First-principles data

cubic Li2CuBi (F-43m) by GGA-PBEsol → formation energy -0.31 eV/atom